First-principles data

When the Mg₂NF(001)/Ba₃As₂O₈(0001) interface is calculated with r2SCAN+rVV10 with HSE06 band edges, the valence band offset Ev(Mg₂NF) − Ev(Ba₃As₂O₈) is 2.58 eV and the conduction band offset Ec(Mg₂NF) − Ec(Ba₃As₂O₈) is -0.02 eV.
We ran HSE06 hybrid DFT on interstitial O at the Ge/Si(111) interface (1.95·10¹⁴ at./cm²) and found that its energy of an interstitial in bulk Si relative to the main interface site is 0.01 eV, its energy of an interstitial at the interface relative to the main interface site is 0.00 eV and its energy of an interstitial in bulk Ge relative to the main interface site is 1.38 eV.
We ran r2SCAN+rVV10 on the AlSb(110)/CoCr₂O₄(110) interface and found that its work of separation W_sep is 1.85 J m-2, its smallest cross-interface atomic separation is 1.77 Å and its potential step due to the interface dipole is 0.07 eV.
When the HfSiO₄(101)/hexagonal Co(0001) interface is calculated with r2SCAN+rVV10 (remark: this method missed its lab check), the clamped-ion relative permittivity of the film in the thickness direction is 3.77.
When the RhTe(10-11)/triclinic HfZrO₄(001) [baddeleyite (001)] interface is calculated with r2SCAN+rVV10 (remark: this method failed a lab check: work of separation), the work of separation W_sep is 0.43 J m-2.
When the NaErS₂(10-14)/tetragonal PbTiO₃(100) interface is calculated with r2SCAN+rVV10 with HSE06 band edges (remark: 4f levels left out), the valence band offset Ev(NaErS₂) − Ev(PbTiO₃) is 0.97 eV and the conduction band offset Ec(NaErS₂) − Ec(PbTiO₃) is 1.25 eV.
We ran r2SCAN+rVV10 on CuPd(110) bonded to V₂C(111) and found that its work of separation W_sep is 3.53 J m-2, its adhesion energy Wad (capped at twice the metal's surface energy) is 3.53 J m-2, its equilibrium contact angle is 36 ° and its interface spacing is 1.46 Å.
When RhSn2 on InAs(110) is calculated with r2SCAN meta-GGA, the interfacial energy per unit area (γ_int) is 0.80 J m-2.
We ran r2SCAN with HSE06 band edges on TaAl3 on GaN(10-10) (remark: this method failed its lab check) and found that its Schottky barrier height for electrons is 0.84 eV and its Schottky barrier height for holes is 2.31 eV.
We ran r2SCAN+rVV10 with HSE06 band edges on F-43m ZnS(110) on P-3m1 Ge2Sb2Te5(0001) and found that its valence band offset Ev(ZnS) − Ev(Ge₂Sb₂Te₅) is -1.85 eV and its conduction band offset Ec(ZnS) − Ec(Ge₂Sb₂Te₅) is 1.22 eV.
We ran r2SCAN meta-GGA on crystalline Hf₃V/HfO₂ (remark: a learned potential made the glass; this method failed its lab check) and found that its effective work function is 3.665 eV.
When the Mo₃Ga(100)/Sb₂S₃(100) interface is calculated with r2SCAN+rVV10 (remark: this method failed a lab check: work of separation), the work of separation W_sep is 2.47 J m-2.
When the AlN(11-20)/tetragonal HfO₂(100) interface is calculated with r2SCAN+rVV10, the work of separation W_sep is 1.93 J m-2, the smallest cross-interface atomic separation is 1.80 Å and the potential step due to the interface dipole is 1.11 eV.
When the YAs–Ge(100) interface is calculated with r2SCAN with HSE06 band edges (remark: this method failed its lab check), the Schottky barrier height for electrons is 0.31 eV and the Schottky barrier height for holes is 0.34 eV.
When Hf₀.₈B₀.₂O₁.₃₈N₀.₃₅ deposited on GaN is calculated with r2SCAN with hybrid band edges (remark: a learned potential made the glass; this method failed a lab check: barrier for electrons), the electron tunneling barrier is 1.559 eV.
When Al₀.₆Hf₀.₄O₁.₂₄N₀.₃₁ deposited on GaN is calculated with r2SCAN with hybrid band edges (remark: a learned potential made the glass), the hole tunneling barrier is 0.232 eV.